Relaxed structures from a DFT study of these cases:
- W on Zn's site with added H near the interface of amorphous Al2O3 on amorphous InGaZn4O7
- W on Zn's site near the interface of amorphous Al2O3 on amorphous InGaZn4O7

They can include metastable forms and reference structures, such as a clean host or a free molecule. Learned potentials proposed many of the starting structures, and made any amorphous part.

A periodic cell (Al52Ga11HIn11O155WZn43, charge +2, net moment 1 μB), relaxed in r2SCAN:
274
Lattice="11 0 0 0 11 0 0 0 25.5228" pbc="T T T"
O 2.182 0.338 0.018
Al 3.623 1.367 0.064
Zn 3.563 4.404 0.061
Zn 0.544 1.324 0.215
O 5.526 3.923 0.19
O 8.551 7.747 0.196
Al 10.681 4.575 0.367
Zn 2.232 6.983 0.421
Zn 10.51 7.904 0.41
Zn 5.086 8.656 0.404
Ga 6.647 0.511 0.531
O 7.003 9.74 0.606
In 7.547 5.811 0.671
O 3.214 8.857 0.828
Zn 8.614 2.33 1.426
O 6.016 7.195 1.447
O 2.977 5.59 1.462
O 3.937 1.896 1.723
O 10.406 1.558 1.842
O 0.88 7.586 2.049
O 6.866 1.383 2.142
O 7.746 4.002 2.081
In 7.733 8.447 2.139
O 10.833 4.467 2.165
In 5.687 3.198 2.277
Zn 4.455 6.513 2.371
Zn 1.345 5.685 2.602
O 8.739 6.626 2.63
Zn 2.328 8.882 2.663
Zn 10.674 10.895 2.805
Ga 3.017 0.943 3.04
O 9.508 9.361 2.982
O 1.636 10.675 3.052
Zn 0.326 2.766 3.168
O 4.866 4.873 3.328
Zn 10.448 7.642 3.434
In 8.95 4.803 3.649
O 3.777 7.873 3.633
O 6.922 9.558 3.681
Zn 6.298 0.584 3.826
O 2.137 2.414 3.831
O 4.386 10.965 3.787
O 5.394 2.49 4.417
Zn 5.199 8.981 4.42
O 1.926 5.408 4.473
In 3.437 3.825 4.644
Ga 8.619 9.983 4.641
O 10.188 3.335 4.728
O 0.933 8.316 4.718
O 10.238 0.143 4.806
Zn 5.694 5.793 4.823
O 9.951 6.256 5.102
Zn 2.601 7.239 5.074
O 7.521 5.018 5.244
Zn 1.005 10.282 5.172
O 7.611 0.413 5.37
Zn 4.274 0.621 5.636
O 6.327 7.396 5.597
Zn 9.369 1.592 5.846
In 0.382 4.761 5.798
Ga 8.097 6.821 5.904
O 8.887 8.616 5.869
O 2.429 0.287 6.133
O 4.611 4.695 6.103
In 6.388 3.284 6.161
O 4.913 9.761 6.195
In 10.782 7.857 6.461
O 1.832 3.548 6.759
Zn 1.432 1.642 6.931
O 3.222 7.648 6.855
Zn 6.512 10.809 6.872
O 5.312 1.488 7.082
O 8.149 2.505 7.077
Zn 5.273 8.123 7.204
O 0.79 9.464 7.209
Zn 2.876 9.608 7.276
O 0.578 6.146 7.472
O 10.639 1.486 7.554
O 8.673 6.787 7.731
Zn 4.649 5.13 7.993
O 6.213 4.037 8.231
Zn 2.344 6.715 8.267
Zn 10.876 10.705 8.323
Zn 9.627 2.908 8.45
O 6.634 9.658 8.408
Zn 4.069 1.142 8.571
Ga 1.959 3.726 8.629
O 5.574 6.781 8.556
Zn 6.911 2.279 8.671
Zn 7.265 5.598 8.855
In 8.194 8.46 8.927
O 3.848 10.235 8.873
Zn 10.242 5.745 8.952
O 2.403 1.996 9.083
O 3.157 4.965 9.241
O 8.794 4.496 9.339
O 0.349 3.974 9.442
O 9.399 10.046 9.492
O 5.589 1.4 9.859
O 1.045 10.496 9.867
O 8.499 2.041 9.965
O 2.546 7.492 9.973
Zn 5.741 10.317 10.079
O 7.538 7.146 10.415
O 10.533 7.067 10.367
Zn 5.516 7.43 10.365
In 2.832 9.502 10.56
Ga 8.689 0.373 10.68
In 1.35 1.277 10.831
Ga 8.463 3.633 11.043
Ga 1.192 7.142 11.148
Zn 10.671 9.598 11.099
Ga 5.513 2.448 11.314
Zn 3.555 5.18 11.253
O 4.8 9.022 11.318
O 6.684 3.883 11.377
Zn 0.384 4.418 11.356
O 7.244 10.573 11.367
O 10.251 0.565 11.668
Zn 8.988 7.006 11.709
O 2.876 0.228 11.812
O 9.571 4.858 11.884
O 5.019 6.277 11.88
O 1.219 8.746 12.01
O 4.124 3.431 12.126
O 1.771 5.651 12.138
O 0.747 2.716 12.183
Zn 6.568 5.417 12.643
O 9.412 8.798 12.577
O 5.25 1.349 12.835
O 8.427 2.335 12.92
Zn 4.786 7.898 12.998
Zn 7.698 9.68 12.975
Ga 10.183 1.878 13.056
Al 3.876 0.285 13.18
O 8.057 6.335 13.583
Zn 0.053 8.638 13.624
Zn 9.696 5.311 13.795
O 3.082 7.469 13.901
W 4.708 3.094 13.976
Al 2.05 6.015 14.034
Zn 1.462 2.89 14.093
O 6.444 8.519 14.077
O 0.249 6.729 14.17
O 0.26 1.217 14.322
O 3.166 1.557 14.273
Ga 7.101 2.024 14.273
O 2.884 4.353 14.28
O 5.821 4.599 14.299
O 4.191 9.967 14.342
O 10.629 3.822 14.45
O 7.226 10.897 14.627
O 1.286 9.617 14.809
Al 7.661 7.46 14.928
Al 2.87 8.838 14.979
H 3.053 1.297 15.198
Al 5.798 9.915 15.268
Al 0.405 10.998 15.513
O 9.149 7.896 15.797
O 8.056 1.922 15.925
O 1.772 5.924 15.915
O 4.437 3.065 15.97
Al 6.008 5.095 16.034
Al 0.198 6.794 15.994
O 9.77 10.454 16.006
Al 8.199 0.215 16.115
Al 10.847 3.909 16.174
Al 2.969 4.435 16.183
O 4.349 5.661 16.151
O 6.795 6.638 16.186
O 1.538 3.244 16.271
O 5.317 0.24 16.57
O 10.146 5.532 16.627
O 3.213 8.376 16.624
O 6.393 9.034 16.698
O 1.082 0.558 16.945
O 7.455 4.324 16.878
Al 9.803 8.989 17.008
O 0.402 8.225 17.068
Al 4.884 1.835 17.186
O 9.946 3.03 17.325
Al 8.05 2.697 17.541
Al 3.567 6.468 17.54
Al 1.634 2.028 17.582
Al 8.642 5.442 17.606
Al 6.442 7.572 17.819
O 7.739 10.993 17.812
Al 1.97 8.668 17.878
O 3.319 1.599 17.983
O 3.069 4.704 17.981
Al 6.079 10.311 18.018
O 6.203 2.516 18.173
O 5.091 6.581 18.481
O 7.816 6.682 18.553
O 2.443 7.202 18.674
O 9.53 9.459 18.692
O 2.265 10.076 18.858
O 1.121 2.933 18.992
O 8.819 1.937 19.075
O 9.141 4.604 19.143
O 5.931 8.877 19.086
Al 10.231 3.118 19.165
Al 8.954 0.173 19.279
O 5.139 0.25 19.338
Al 3.362 0.397 19.297
Al 2.527 4.189 19.57
Al 5.779 3.145 19.761
O 3.982 3.118 20.143
O 6.482 4.742 20.093
O 1.128 5.314 20.094
Al 5.208 5.962 20.134
Al 10.022 8.534 20.1
Al 8.173 5.673 20.202
O 0.751 8.439 20.152
O 10.696 0.289 20.28
Al 2.016 6.98 20.379
O 9.341 7.027 20.497
Al 1.206 10.172 20.453
Al 5.03 8.669 20.605
O 7.782 10.823 20.593
O 3.578 5.591 20.658
O 2.468 0.45 20.822
Al 6.144 0.381 20.922
O 10.524 3.064 20.988
O 3.308 8.353 21.013
O 5.965 2.113 21.178
O 5.873 7.199 21.214
Al 0.563 4.401 21.466
Al 10.757 1.455 21.703
O 9.551 9.215 21.681
O 5.289 10.022 21.67
Al 4.305 2.642 21.882
O 2.183 3.79 22.052
O 8.376 5.582 22.061
O 1.832 6.656 22.174
Al 9.042 7.324 22.231
Al 8.423 10.497 22.267
O 0.97 10.088 22.38
Al 3.289 5.349 22.542
Al 2.368 0.338 22.616
O 9.248 1.145 22.556
O 3.991 1.158 22.789
O 4.724 4.106 22.833
Al 2.977 8.087 22.791
O 6.842 0.341 23.003
O 1.084 1.633 22.959
O 10.781 4.839 23.002
O 7.638 7.975 23.025
Al 5.982 7.245 23.113
O 4.219 6.843 23.178
O 10.447 7.518 23.319
O 7.553 3.398 23.413
Al 8.954 4.599 23.37
Al 10.633 9.338 23.403
Al 5.072 10.58 23.414
O 3.264 9.864 23.524
Al 7.904 1.681 23.571
Al 0.825 6.366 23.697
Al 1.656 3.273 23.796
O 8.974 9.966 23.935
Al 6.045 4.238 24.02
O 2.283 5.098 24.112
O 5.756 8.887 24.118
O 6.547 5.9 24.221
O 1.948 7.875 24.27
Al 7.706 8.905 24.586
O 3.049 2.749 24.756
O 5.053 0.429 25.111
O 0.41 3.161 25.133
O 0.306 9.564 25.115
Al 2.132 9.584 25.056
O 9.067 4.724 25.158
O 8.01 1.492 25.297
O 0.335 6.139 25.448

A periodic cell (Al52Ga11HIn11O155WZn43, charge +2, net moment 1 μB), relaxed in r2SCAN:
274
Lattice="11 0 0 0 11 0 0 0 25.5228" pbc="T T T"
O 2.181 0.324 0.038
Al 3.618 1.357 0.076
Zn 3.563 4.395 0.059
Zn 0.541 1.312 0.207
O 5.523 3.907 0.184
O 8.553 7.741 0.195
Al 10.683 4.566 0.366
Zn 2.235 6.97 0.413
Zn 10.512 7.9 0.404
Zn 5.088 8.652 0.398
Ga 6.65 0.506 0.525
O 7.007 9.736 0.601
In 7.551 5.808 0.662
O 3.216 8.844 0.827
Zn 8.615 2.33 1.421
O 6.017 7.191 1.444
O 2.974 5.582 1.464
O 3.919 1.898 1.737
O 10.407 1.56 1.841
O 6.862 1.38 2.137
O 7.75 4.003 2.079
O 0.877 7.588 2.052
In 7.731 8.446 2.133
O 10.834 4.465 2.166
In 5.692 3.197 2.264
Zn 4.449 6.52 2.363
Zn 1.339 5.692 2.602
O 8.739 6.629 2.634
Zn 2.333 8.876 2.654
Zn 10.673 10.894 2.792
O 9.505 9.366 2.973
Ga 3.007 0.935 3.051
O 1.631 10.663 3.056
Zn 0.318 2.767 3.167
O 4.871 4.876 3.309
Zn 10.44 7.644 3.435
O 3.774 7.871 3.642
In 8.946 4.807 3.653
O 6.915 9.564 3.67
Zn 6.281 0.591 3.824
O 4.376 10.965 3.802
O 2.118 2.392 3.875
O 5.398 2.499 4.402
Zn 5.206 8.973 4.432
O 1.926 5.41 4.474
In 3.443 3.83 4.61
Ga 8.608 9.996 4.621
O 10.19 3.341 4.735
O 0.916 8.299 4.735
O 10.234 0.154 4.798
Zn 5.691 5.802 4.805
O 9.942 6.257 5.104
Zn 2.597 7.246 5.087
O 7.513 5.032 5.243
Zn 0.985 10.25 5.157
O 7.602 0.421 5.365
O 6.303 7.401 5.603
Zn 4.258 0.594 5.658
Zn 9.341 1.595 5.834
In 0.378 4.783 5.802
O 8.871 8.626 5.839
Ga 8.078 6.841 5.898
O 2.403 0.264 6.123
In 6.374 3.291 6.149
O 4.601 4.702 6.077
O 4.93 9.764 6.202
In 10.747 7.86 6.476
Zn 1.345 1.675 6.69
O 1.812 3.54 6.761
O 3.195 7.675 6.875
Zn 6.513 10.818 6.88
O 5.287 1.492 7.087
O 8.137 2.514 7.069
Zn 5.255 8.143 7.228
O 0.743 9.472 7.226
Zn 2.81 9.616 7.319
O 10.646 1.51 7.529
O 0.555 6.158 7.485
O 8.676 6.839 7.722
Zn 4.643 5.144 7.958
O 6.205 4.052 8.213
Zn 2.314 6.733 8.279
Zn 10.895 10.756 8.349
Zn 9.62 2.924 8.435
O 6.648 9.677 8.427
Zn 4.042 1.136 8.587
Zn 6.894 2.284 8.65
Ga 1.938 3.676 8.631
O 5.565 6.79 8.567
Zn 7.259 5.637 8.812
In 8.249 8.521 8.938
O 3.823 10.225 8.879
Zn 10.244 5.751 8.978
O 3.108 5.002 9.139
O 2.484 2.054 9.262
O 8.772 4.531 9.309
O 0.329 3.963 9.443
O 9.411 10.125 9.537
O 5.596 1.397 9.853
O 8.48 2.076 9.948
O 1.066 10.484 9.883
O 2.559 7.441 10.047
Zn 5.782 10.348 10.106
O 10.493 7.091 10.383
O 7.575 7.197 10.403
Zn 5.603 7.498 10.367
In 2.855 9.504 10.605
Ga 8.716 0.458 10.759
In 1.337 1.253 10.893
Ga 8.457 3.666 11.002
Zn 3.523 5.532 11.035
Zn 10.671 9.679 11.141
Ga 1.129 7.175 11.185
Ga 5.565 2.439 11.308
O 4.831 9.048 11.312
O 6.678 3.894 11.384
Zn 0.439 4.376 11.366
O 7.27 10.624 11.404
O 10.305 0.714 11.684
Zn 8.97 7.078 11.748
O 2.862 0.209 11.895
H 3.2 3.135 11.929
O 4.087 3.535 11.945
O 9.617 4.785 11.873
O 5.045 6.332 11.86
O 1.209 8.779 12.029
O 1.775 5.674 12.118
O 0.951 2.755 12.266
O 9.428 8.867 12.593
Zn 6.54 5.418 12.658
O 5.231 1.381 12.807
O 8.423 2.279 12.927
Zn 4.786 7.93 13.011
Zn 7.7 9.708 13.01
Ga 10.232 2.053 13.169
Al 3.842 0.337 13.283
O 8.072 6.343 13.54
Zn 0.057 8.665 13.654
Zn 9.702 5.289 13.766
O 3.065 7.47 13.887
Al 2.049 5.997 14.003
W 4.717 3.021 14.055
O 0.205 6.715 14.108
O 6.453 8.496 14.084
Zn 1.621 2.686 14.224
O 0.302 1.157 14.317
O 3.338 1.666 14.331
Ga 7.127 2.014 14.284
O 2.907 4.344 14.283
O 5.784 4.605 14.264
O 10.528 3.7 14.403
O 4.199 9.942 14.353
O 7.211 10.882 14.633
Al 7.644 7.409 14.937
O 1.29 9.596 14.867
Al 2.876 8.82 14.996
Al 5.798 9.89 15.281
Al 0.403 10.983 15.559
O 9.158 7.836 15.795
O 8.074 1.891 15.928
O 1.689 5.901 15.852
Al 0.114 6.781 15.943
O 4.659 3.202 16.049
Al 5.921 5.003 16.046
O 9.753 10.395 15.972
Al 8.199 0.184 16.115
Al 10.81 3.858 16.125
O 4.3 5.729 16.122
Al 2.919 4.505 16.166
O 6.786 6.553 16.18
O 1.526 3.244 16.252
O 10.089 5.475 16.539
O 5.343 0.205 16.581
O 3.206 8.345 16.642
O 6.422 8.992 16.694
O 7.416 4.266 16.894
O 0.925 0.57 17.046
Al 9.788 8.955 17.01
O 0.378 8.173 17.071
Al 4.898 1.813 17.167
O 9.942 3.006 17.318
Al 1.633 2.017 17.562
Al 8.043 2.656 17.553
Al 8.612 5.397 17.571
Al 3.591 6.497 17.555
Al 6.455 7.528 17.808
O 7.752 10.968 17.815
O 3.319 1.575 17.941
Al 1.94 8.636 17.882
O 3.053 4.724 17.956
Al 6.092 10.28 18.022
O 6.217 2.441 18.204
O 5.112 6.541 18.486
O 7.833 6.657 18.539
O 2.453 7.192 18.691
O 9.53 9.438 18.692
O 2.251 10.057 18.839
O 1.139 2.937 18.974
O 8.832 1.918 19.082
Al 10.243 3.102 19.147
O 9.157 4.589 19.121
O 5.935 8.841 19.079
O 5.125 0.205 19.338
Al 8.965 0.155 19.279
Al 3.354 0.376 19.268
Al 2.526 4.184 19.541
Al 5.785 3.123 19.761
O 3.981 3.116 20.121
O 6.496 4.719 20.094
O 1.139 5.302 20.1
Al 5.222 5.939 20.146
O 0.754 8.423 20.147
Al 10.025 8.517 20.098
Al 8.194 5.651 20.186
O 10.694 0.268 20.284
Al 2.025 6.966 20.388
Al 1.206 10.16 20.439
O 9.344 7.012 20.494
Al 5.034 8.656 20.604
O 7.777 10.812 20.59
O 3.586 5.583 20.663
O 2.469 0.438 20.804
Al 6.133 0.365 20.909
O 10.539 3.046 20.975
O 3.311 8.344 21.018
O 5.946 2.092 21.181
O 5.875 7.185 21.22
Al 0.579 4.376 21.463
Al 10.756 1.439 21.698
O 9.549 9.2 21.678
O 5.296 10.005 21.674
Al 4.281 2.636 21.87
O 2.199 3.766 22.059
O 8.387 5.562 22.055
O 1.837 6.643 22.178
Al 9.041 7.306 22.227
Al 8.42 10.487 22.262
O 0.976 10.069 22.371
Al 3.295 5.339 22.543
Al 2.368 0.323 22.6
O 9.246 1.135 22.551
O 3.984 1.149 22.784
O 4.726 4.094 22.828
Al 2.98 8.079 22.794
O 6.843 0.328 23.014
O 1.082 1.616 22.959
O 10.793 4.816 22.999
O 7.642 7.956 23.028
Al 5.983 7.235 23.115
O 4.22 6.834 23.186
O 10.448 7.503 23.315
O 7.556 3.385 23.412
Al 8.961 4.581 23.365
Al 10.634 9.325 23.392
Al 5.073 10.577 23.413
O 3.265 9.856 23.527
Al 7.905 1.669 23.569
Al 0.827 6.353 23.695
Al 1.656 3.259 23.797
O 8.977 9.954 23.929
Al 6.046 4.223 24.013
O 2.286 5.087 24.114
O 5.759 8.878 24.117
O 6.546 5.886 24.221
O 1.947 7.868 24.27
Al 7.708 8.898 24.58
O 3.046 2.736 24.762
O 5.048 0.423 25.117
O 0.409 3.15 25.134
O 0.306 9.558 25.107
Al 2.132 9.576 25.054
O 9.071 4.715 25.154
O 8.017 1.485 25.297
O 0.337 6.131 25.448

A periodic cell (Al52Ga11HIn11O155WZn43, charge +1), relaxed in r2SCAN:
274
Lattice="11 0 0 0 11 0 0 0 25.5228" pbc="T T T"
Al 3.642 1.364 0.044
Zn 3.585 4.404 0.057
Zn 0.563 1.332 0.201
O 5.537 3.909 0.174
O 8.572 7.753 0.18
Al 10.701 4.577 0.359
Zn 2.253 6.985 0.394
Zn 10.525 7.904 0.435
Zn 5.101 8.646 0.388
Ga 6.659 0.507 0.531
O 7.023 9.738 0.588
In 7.572 5.816 0.671
O 3.223 8.856 0.799
Zn 8.611 2.328 1.422
O 2.986 5.603 1.442
O 6.01 7.2 1.436
O 3.95 1.889 1.701
O 10.41 1.561 1.812
O 6.875 1.375 2.133
O 7.744 3.997 2.062
O 10.845 4.471 2.147
O 0.871 7.606 2.078
In 7.735 8.449 2.129
In 5.691 3.202 2.278
Zn 4.454 6.524 2.381
Zn 1.347 5.696 2.576
O 8.696 6.599 2.572
Zn 2.353 8.903 2.62
Zn 10.654 10.892 2.753
Ga 3.024 0.959 3.022
O 9.518 9.344 2.965
O 1.633 10.685 3.003
Zn 0.3 2.772 3.165
O 4.831 4.873 3.317
Zn 10.455 7.65 3.49
O 3.77 7.906 3.617
O 6.933 9.595 3.65
In 8.902 4.815 3.652
O 2.127 2.421 3.79
O 4.367 10.979 3.796
Zn 6.279 0.635 3.859
O 5.465 2.517 4.367
O 1.913 5.464 4.446
Zn 5.245 8.954 4.415
Ga 8.617 10.009 4.616
O 10.145 3.354 4.697
In 3.383 3.836 4.661
O 10.238 0.166 4.762
Zn 5.697 5.75 4.813
O 0.89 8.374 4.816
O 9.91 6.313 5.048
Zn 2.573 7.294 5.058
Zn 1.004 10.327 5.057
O 7.518 5.018 5.281
O 7.639 0.439 5.368
O 6.297 7.385 5.547
Zn 4.216 0.495 5.672
In 0.33 4.815 5.736
O 8.851 8.644 5.849
Zn 9.361 1.59 5.883
Ga 8.063 6.852 5.922
O 2.355 0.196 6.137
O 4.612 4.66 6.085
In 6.382 3.248 6.181
O 5.028 9.757 6.178
In 10.715 7.933 6.547
O 1.778 3.553 6.6
O 3.192 7.725 6.829
Zn 6.583 10.805 6.897
O 5.324 1.459 6.982
Zn 1.42 1.617 6.957
O 8.138 2.501 7.14
Zn 5.244 8.141 7.193
O 0.493 6.143 7.428
Zn 2.71 9.596 7.382
O 10.603 1.47 7.546
O 0.714 9.392 7.545
O 8.631 6.832 7.754
Zn 4.628 5.147 7.956
Zn 2.243 6.799 8.209
O 6.161 4.027 8.261
Zn 4.149 1.164 8.487
Zn 9.649 2.87 8.545
Ga 1.937 3.801 8.465
O 5.559 6.789 8.51
O 6.671 9.678 8.46
Zn 10.876 10.8 8.531
O 2.446 2.042 8.749
Zn 6.963 2.322 8.751
Zn 7.235 5.594 8.88
Zn 10.169 5.689 8.919
O 3.766 10.289 8.886
O 3.037 5.127 9.038
In 8.213 8.471 9.083
O 0.354 3.945 9.385
O 8.724 4.447 9.401
O 9.389 10.084 9.677
O 5.593 1.411 9.848
O 2.391 7.62 9.905
O 8.497 2.026 10.093
Zn 5.646 10.302 10.084
O 1.005 10.913 10.114
O 10.423 7.047 10.284
Zn 5.392 7.4 10.313
O 7.439 7.088 10.466
In 2.717 9.585 10.59
Ga 8.511 0.351 10.82
In 1.911 1.669 10.814
Ga 5.194 2.625 11.149
Zn 3.392 5.142 11.139
Ga 1.06 7.199 11.079
O 3.463 3.199 11.152
Ga 8.351 3.608 11.176
O 4.691 8.956 11.25
Zn 0.323 4.383 11.33
Zn 10.711 9.908 11.319
O 6.529 3.892 11.448
O 7.069 10.483 11.434
Zn 8.968 6.951 11.702
O 4.841 6.237 11.838
O 2.973 0.213 11.889
O 9.525 4.88 11.874
O 1.137 8.779 12
O 0.641 2.657 12.138
O 1.665 5.702 12.073
O 9.757 0.364 12.169
Zn 6.452 5.549 12.558
O 9.369 8.641 12.655
O 5.169 1.522 12.77
Zn 4.715 7.932 12.945
O 8.418 2.546 13.036
Zn 7.739 9.61 12.991
Ga 10.166 1.906 13.127
Al 3.834 0.376 13.334
O 7.997 6.257 13.611
Zn 0.021 8.624 13.663
Zn 9.713 5.317 13.777
O 3.035 7.495 13.87
Al 2.04 6.006 13.972
Zn 1.568 2.813 14.069
W 4.809 2.843 14.124
O 6.408 8.46 14.099
O 2.914 4.372 14.222
O 0.237 6.714 14.168
O 3.228 1.692 14.31
Ga 7.155 1.873 14.31
O 0.276 1.263 14.395
O 10.663 3.829 14.421
H 7.105 4.287 14.356
O 6.165 4.522 14.396
O 4.207 9.968 14.359
O 7.254 10.842 14.634
O 1.284 9.627 14.827
Al 7.642 7.405 14.946
Al 2.867 8.847 14.971
Al 5.808 9.861 15.276
Al 0.424 0.017 15.551
O 9.146 7.843 15.819
O 8.112 1.852 15.948
O 1.789 5.942 15.886
Al 0.205 6.767 15.984
O 9.788 10.396 15.993
Al 8.224 0.142 16.14
O 4.635 3.228 16.056
Al 10.876 3.877 16.141
Al 2.966 4.49 16.108
O 4.359 5.73 16.056
Al 5.969 5.034 16.18
O 6.831 6.567 16.24
O 1.576 3.26 16.261
O 5.367 0.187 16.589
O 10.173 5.498 16.628
O 3.233 8.371 16.614
O 6.459 8.998 16.703
O 7.476 4.272 16.941
Al 9.824 8.946 17.007
O 0.973 0.551 17.055
Al 4.921 1.805 17.135
O 0.422 8.189 17.071
O 9.973 3.021 17.315
Al 1.676 2.015 17.533
Al 3.599 6.5 17.484
Al 8.092 2.644 17.554
Al 8.681 5.406 17.616
Al 6.497 7.537 17.822
O 7.773 10.954 17.839
O 3.358 1.572 17.935
O 3.117 4.729 17.921
Al 1.986 8.655 17.871
Al 6.11 10.279 18.03
O 6.237 2.44 18.18
O 5.139 6.519 18.436
O 7.861 6.65 18.581
O 2.499 7.202 18.667
O 9.56 9.423 18.695
O 2.297 10.059 18.849
O 1.181 2.932 18.957
O 8.876 1.907 19.077
Al 10.287 3.097 19.141
O 5.95 8.833 19.081
O 9.198 4.582 19.158
Al 8.997 0.143 19.281
Al 3.385 0.389 19.272
O 5.155 0.203 19.351
Al 2.558 4.186 19.493
Al 5.803 3.116 19.742
O 4.002 3.117 20.107
O 6.514 4.711 20.081
O 1.177 5.298 20.072
Al 5.245 5.939 20.111
O 0.791 8.423 20.143
Al 10.062 8.504 20.098
Al 8.218 5.647 20.203
O 10.722 0.263 20.284
Al 2.066 6.962 20.365
Al 1.238 10.16 20.437
O 9.398 6.994 20.507
O 3.614 5.591 20.643
Al 5.055 8.656 20.604
O 7.804 10.811 20.589
O 2.491 0.446 20.805
Al 6.162 0.368 20.923
O 10.586 3.04 20.965
O 3.334 8.347 21.007
O 5.967 2.099 21.17
O 5.895 7.178 21.203
Al 0.617 4.382 21.444
Al 10.784 1.438 21.695
O 9.575 9.198 21.671
O 5.321 10.001 21.674
Al 4.299 2.647 21.86
O 2.232 3.77 22.053
O 8.391 5.571 22.063
O 1.859 6.64 22.158
Al 9.064 7.311 22.227
Al 8.449 10.488 22.256
O 0.996 10.076 22.374
O 9.27 1.14 22.544
Al 3.32 5.344 22.529
Al 2.391 0.332 22.601
O 4.008 1.157 22.777
O 4.752 4.104 22.816
Al 2.999 8.081 22.779
O 6.865 0.333 22.993
O 1.106 1.624 22.953
O 10.815 4.823 22.977
O 7.659 7.969 23.012
Al 6.005 7.235 23.105
O 4.241 6.84 23.172
O 10.469 7.505 23.31
O 7.579 3.389 23.405
Al 8.984 4.585 23.361
Al 10.655 9.323 23.396
Al 5.094 10.571 23.408
O 3.289 9.858 23.509
Al 7.924 1.672 23.563
Al 0.848 6.358 23.683
Al 1.679 3.272 23.788
O 8.998 9.959 23.921
Al 6.068 4.23 24.011
O 2.305 5.099 24.101
O 5.777 8.877 24.108
O 6.564 5.894 24.219
O 1.962 7.876 24.246
Al 7.726 8.903 24.574
O 3.069 2.751 24.745
Al 2.144 9.585 25.03
O 5.069 0.419 25.098
O 0.43 3.166 25.118
O 9.092 4.728 25.142
O 0.323 9.554 25.109
O 8.024 1.482 25.286
O 0.36 6.144 25.441
O 2.197 0.339 25.509
